Calculated properties

compound, space group, system, theory, remark, result
HfO2/SiO2/Si(001), -, Hf atom (bonded to 6 O at 1.95 to 2.34 Å; 2.5 Å from the defect's centre; 0.6 Å into the amorphous HfO2 from the SiO2/HfO2 interface nearest the channel's upper face) at an O vacancy (charge +2; 1.6 Å into the amorphous HfO2 from the SiO2/HfO2 interface nearest the channel's upper face) in a stack, HSE06 ΔSCF, atoms' shifts narrowly missed their lab check; one small model of the interface; includes a wider rearrangement of the stack; atoms move off their sites; the defect has rebonded away from its first site; a final state kept from drawing electrons into an empty level; the frozen core made Hf's shifts 21% too large in test molecules, core-level Hf 4f binding-energy shift (relative to the mean line inside the amorphous HfO2 without the defect) 0.10 eV
non-crystalline HfO2 layer over a non-crystalline Al2O3 underlayer, -, Hf atom (bonded to 1 H at 1.91 Å and 6 O at 2.04 to 2.19 Å; bonded to the added H; 3.3 Å into the amorphous HfO2 from the interface) at interstitial H (charge -1; 3.5 Å into the amorphous HfO2 from the interface) in a stack, PBEsol ΔSCF on HSE06 geometries, atoms' shifts narrowly missed their lab check; one small model of the interface; includes a wider rearrangement of the stack; the frozen core made Hf's shifts 21% too large in test molecules, core-level Hf 4f binding-energy shift (relative to the same atom without the defect) -0.49 eV; initial-state part of the Hf 4f shift (relative to the same atom without the defect) -0.41 eV; final-state (screening) part of the Hf 4f shift (relative to the same atom without the defect) -0.08 eV
amorphous HfO2 on single-layer WSe2, -, Hf atom (bonded to 6 O at 1.98 to 2.34 Å; 2.4 Å from the defect's centre; 2.5 Å into the amorphous HfO2 from the interface) at an O vacancy (charge +2; 1.5 Å into the amorphous HfO2 from the interface) in a stack, r2SCAN ΔSCF on HSE06+D3(BJ) geometries, atoms' shifts narrowly missed their lab check; one small model of the interface; includes a wider rearrangement of the stack; the frozen core made Hf's shifts 21% too large in test molecules, core-level Hf 4f binding-energy shift (relative to the same atom without the defect) 0.55 eV
non-crystalline HfO2 layer over a non-crystalline In3GaZn2O8 underlayer, -, Hf atom (bonded to 6 O at 2.05 to 2.14 Å; 2.3 Å from the defect's centre; 1.2 Å into the amorphous HfO2 from the interface) at an O vacancy (charge +2; 0.7 Å into the amorphous In3GaZn2O8 from the interface) in a stack, r2SCAN ΔSCF on HSE06 geometries, atoms' shifts narrowly missed their lab check; one small model of the interface; the frozen core made Hf's shifts 21% too large in test molecules, core-level Hf 4f binding-energy shift (relative to the same atom without the defect) 0.46 eV
amorphous HfO2 on single-layer WS2, -, Hf atom (bonded to 7 O at 2.01 to 2.39 Å; 2.9 Å from the defect's centre; 2.5 Å into the amorphous HfO2 from the interface) at interstitial H (charge +1; 0.5 Å into the amorphous HfO2 from the interface) in a stack, r2SCAN ΔSCF on HSE06+D3(BJ) geometries, atoms' shifts narrowly missed their lab check; one small model of the interface; the frozen core made Hf's shifts 21% too large in test molecules, core-level Hf 4f binding-energy shift (relative to the mean line inside the amorphous HfO2 without the defect) 0.44 eV
monoclinic hafnium oxide, #14, "complex formed by a copper interstitial defect and sulfur at the oxygen position, charge +1, on the O site with 3 Hf at 2.04 to 2.14 Å, atom: Hf with 6 O at 2.06 to 2.31 Å, 1 S at 2.43 Å and 1 Cu at 2.66 Å, 2.4 Å from the defect", HSE06 ΔSCF on r2SCAN geometries, "such values missed their lab check, which had only other elements; the frozen core may make Hf's shifts 10 to 20% too large", core-level Hf 4f binding-energy shift (relative to the perfect crystal) -0.05 eV
non-crystalline HfO2 layer over a non-crystalline In2O3 underlayer, -, Hf atom (bonded to 5 O at 1.90 to 2.17 Å; 3.1 Å from the defect's centre; 2.3 Å into the amorphous HfO2 from the interface) at an O vacancy with 2 La in place of 2 Hf beside it (charge 0; 1.6 Å into the amorphous HfO2 from the interface) in a stack, HSE06 ΔSCF, atoms' shifts narrowly missed their lab check; one small model of the interface; includes a wider rearrangement of the stack; the frozen core made Hf's shifts 21% too large in test molecules, core-level Hf 4f binding-energy shift (relative to the same atom without the defect) -0.28 eV
orthorhombic-phase (100) Hf0.5Zr0.5O2 on top of a-SiO2, -, Hf atom (bonded to 8 O at 2.04 to 2.66 Å; 4.7 Å from the defect's centre; 0.7 Å into the orthorhombic Hf0.5Zr0.5O2 from the interface) at an O vacancy with added H (charge +3; 1.4 Å into the amorphous SiO2 from the interface) in a stack, HSE06 ΔSCF, atoms' shifts narrowly missed their lab check; one small model of the interface; the alloy is an ordered stand-in; includes a wider rearrangement of the stack; atoms move off their sites; the passivant doesn't stay bonded at the defect; the frozen core made Hf's shifts 21% too large in test molecules, core-level Hf 4f binding-energy shift (relative to the mean line inside the orthorhombic Hf0.5Zr0.5O2 without the defect) 1.41 eV